InGaZnO4 in a low-density amorphous state at 5.53 g/cm³, O atom (of a hydroxyl; neighbours Ga at 1.92 Å (which has 4 O), Zn at 1.96 Å (4 O), Zn at 2.39 Å (5 O); H at 0.974 Å; 0.97 Å from the defect) at interstitial H (charge +1; as a hydroxyl; nearest metals Zn at 2.3 Å, Ga at 2.4 Å, Zn at 2.8 Å, Zn at 2.9 Å and Zn at 3.1 Å), 1 eV line broadening, absolute energy scale set by the measured peak of ZnO by r2SCAN with a full core hole (remark: such values missed their lab check; a learned potential made the glass) => X-ray absorption onset E_onset at the O K edge (0.25 Mb criterion) 534.16 eV, spectral centroid E_c of the oxygen K-edge absorption in the range 528 to 548 eV 539.50 eV, oxygen K-edge absorption peak energy (1st of 2 peaks) 536.2 eV, photon energy of O K-edge absorption peak 2 of 2 539.5 eV